At the r²SCAN+rVV10 + transition-state theory with a kT/h prefactor level, an O vacancy near the interface of SiO2 on Si0.75Ge0.25(001) strained to Si (0.9 Å into the Si0.75Ge0.25 from interface 1, total charge 0, reaction: Si-Si + HF → Si-F + H-Si) (remark: one path at one site in one model; the reactants have a lower arrangement; not checked against measurements) shows a decadic logarithm of the forward rate constant in 1/s, corrected for zero-point energy, at 125 °C of 4.3 and a decadic logarithm of the forward rate constant in 1/s, corrected for zero-point energy, at 400 °C of 8.1.
At the RPBE + transition-state theory with a kT/h prefactor level, a Si dangling bond (backed by three N) near the interface of Si3N4 on the polar faces of GaN (1.0 Å into the amorphous Si3N4 from interface 2, the N face, (000-1), of GaN against Si3N4, total charge 0, reaction: Si-H + NH3 → Si-NH2 + H2) (remark: one path at one site in one model; not checked against measurements) shows a decadic logarithm of the forward rate constant in 1/s, corrected for zero-point energy, at 125 °C of -8.3, a decadic logarithm of the forward rate constant in 1/s, corrected for zero-point energy, at 400 °C of 0.6, a decadic logarithm of the ZPVE-corrected rate constant of the reverse reaction in s⁻¹ at 125 °C of -1.3 and a decadic logarithm of the ZPVE-corrected rate constant of the reverse reaction in s⁻¹ at 400 °C of 4.8.
According to RPBE + transition-state theory with a kT/h prefactor, a regular Hf-O bond near the interface of monoclinic HfO2(001) on amorphous SiO2 (0.3 Å into the monoclinic HfO2 from interface 1, total charge 0, reaction: Hf-O + H2 → Hf-H + H-O) (remark: one path at one site in one model; not checked against measurements) has a decadic logarithm of the forward rate constant in 1/s, corrected for zero-point energy, at 125 °C of -9.0, a decadic logarithm of the forward rate constant in 1/s, corrected for zero-point energy, at 400 °C of 0.2, a decadic logarithm of the ZPVE-corrected rate constant of the reverse reaction in s⁻¹ at 125 °C of 7.1 and a decadic logarithm of the ZPVE-corrected rate constant of the reverse reaction in s⁻¹ at 400 °C of 9.7.
At the r²SCAN+rVV10 + transition-state theory with a kT/h prefactor level, a Si dangling bond (backed by three Si, a centre of the Pb family) near the interface of SiO₂/Si(001) (model 4) (1.3 Å into the Si from interface 1, total charge 0, reaction: Si• + H2 → Si-H + H) (remark: one path at one site in one model; the released atom ends up bonded, not free; the same calculation in HSE06 missed its lab check) shows a decadic logarithm of the forward rate constant in 1/s, corrected for zero-point energy, at 125 °C of 7.8, a decadic logarithm of the forward rate constant in 1/s, corrected for zero-point energy, at 400 °C of 10.1, a decadic logarithm of the ZPVE-corrected rate constant of the reverse reaction in s⁻¹ at 125 °C of 9.4 and a decadic logarithm of the ZPVE-corrected rate constant of the reverse reaction in s⁻¹ at 400 °C of 11.1.
At the r²SCAN+rVV10 + transition-state theory with a kT/h prefactor level, a near-interface Si dangling bond with three C back-bonds at SiO₂ on both polar faces of 4H-SiC, in model 3 (0.6 Å into the 4H-SiC from interface 1, the Si face, (0001), of 4H-SiC against SiO2, total charge 0, reaction: Si• + H2 → Si-H + H) (remark: one path at one site in one model; the released atom ends up bonded, not free; the reactants have a lower arrangement; the same calculation in HSE06 missed its lab check) shows a decadic logarithm of the forward rate constant in 1/s, corrected for zero-point energy, at 125 °C of 9.2 and a decadic logarithm of the forward rate constant in 1/s, corrected for zero-point energy, at 400 °C of 10.9.
At the HISS + transition-state theory with a kT/h prefactor level, an O vacancy near the interface of La-doped HfO2/SiO2 on Si(001) (0.2 Å into the amorphous HfO2 from interface 2, the first interface of SiO2 with HfO2, total charge 0, reaction: the O vacancy + H2 → 2 H on its cations) (remark: one path at one site in one model; the bonds that change differ from those named; not checked against measurements) shows a decadic logarithm of the forward rate constant in 1/s, corrected for zero-point energy, at 125 °C of 10.2, a decadic logarithm of the forward rate constant in 1/s, corrected for zero-point energy, at 400 °C of 11.5, a decadic logarithm of the ZPVE-corrected rate constant of the reverse reaction in s⁻¹ at 125 °C of 4.9 and a decadic logarithm of the ZPVE-corrected rate constant of the reverse reaction in s⁻¹ at 400 °C of 8.4.
According to RPBE + transition-state theory with a kT/h prefactor, a Si dangling bond (backed by three Si, a model of the Pb1 centre) near the interface of Si₄O₅N₂ on (001) silicon (1.0 Å into the Si from interface 2, total charge 0, reaction: Si-H → bare Si + H on a nearby anion) (remark: one path at one site in one model; the same calculation in HSE06 missed its lab check) has a decadic logarithm of the forward rate constant in 1/s, corrected for zero-point energy, at 125 °C of -8.1 and a decadic logarithm of the forward rate constant in 1/s, corrected for zero-point energy, at 400 °C of 0.7.
According to r²SCAN + transition-state theory with a kT/h prefactor, an O vacancy near the interface of amorphous HfO2 on amorphous InGa3Zn2O8 (0.1 Å into the amorphous HfO2 from interface 2, total charge +1, reaction: H in the O vacancy → the vacancy + H on a nearby anion) (remark: one path at one site in one model; not checked against measurements) has a decadic logarithm of the forward rate constant in 1/s, corrected for zero-point energy, at 125 °C of -4.8 and a decadic logarithm of the forward rate constant in 1/s, corrected for zero-point energy, at 400 °C of 2.7.
At the HISS + transition-state theory with a kT/h prefactor level, regular gallium-oxygen bond near the interface of amorphous Al₂O₃ on amorphous InGa₃Zn₂O₈ (1.3 Å into the amorphous Al2O3 from interface 1, total charge 0, reaction: among the atoms of Ga-O + H2, a step that breaks H-H and forms O-H and Al-H) (remark: one path at one site in one model; a more direct path may be much lower; a higher saddle may be missing; not checked against measurements) shows a decadic logarithm of the forward rate constant in 1/s, corrected for zero-point energy, at 125 °C of -5.7, a decadic logarithm of the forward rate constant in 1/s, corrected for zero-point energy, at 400 °C of 2.1, a decadic logarithm of the ZPVE-corrected rate constant of the reverse reaction in s⁻¹ at 125 °C of 7.1 and a decadic logarithm of the ZPVE-corrected rate constant of the reverse reaction in s⁻¹ at 400 °C of 9.7.
According to RPBE + transition-state theory with a kT/h prefactor, a Ge dangling bond (backed by three Ge) near the interface of GeO2 on Ge(001) (model 2) (0.2 Å into the Ge from interface 2, total charge 0, reaction: Ge• + H2 → Ge-H + H) (remark: one path at one site in one model; the released atom ends up bonded, not free; not checked against measurements) has a decadic logarithm of the forward rate constant in 1/s, corrected for zero-point energy, at 125 °C of -5.9, a decadic logarithm of the forward rate constant in 1/s, corrected for zero-point energy, at 400 °C of 2.0, a decadic logarithm of the ZPVE-corrected rate constant of the reverse reaction in s⁻¹ at 125 °C of 0.3 and a decadic logarithm of the ZPVE-corrected rate constant of the reverse reaction in s⁻¹ at 400 °C of 5.7.
According to HSE06 + transition-state theory with a kT/h prefactor, a regular In-O bond near the interface of amorphous Al2O3 on amorphous InGaZnO4 (3.3 Å into the amorphous InGaZnO4 from interface 2, total charge 0, reaction: In-O + H2O → In-OH + H-O) (remark: one path at one site in one model; may include a change elsewhere in the stack; not checked against measurements) has a decadic logarithm of the forward rate constant in 1/s, corrected for zero-point energy, at 125 °C of 7.9 and a decadic logarithm of the forward rate constant in 1/s, corrected for zero-point energy, at 400 °C of 10.2.
At the HISS + transition-state theory with a kT/h prefactor level, missing O atom near the interface of amorphous SiO₂ with amorphous InGaZnO₄ (2.2 Å into the amorphous InGaZnO4 from interface 2, total charge +1, reaction: H in the O vacancy → the vacancy + H on a nearby anion) (remark: one path at one site in one model; not checked against measurements) shows a decadic logarithm of the forward rate constant in 1/s, corrected for zero-point energy, at 125 °C of -5.4 and a decadic logarithm of the forward rate constant in 1/s, corrected for zero-point energy, at 400 °C of 2.3.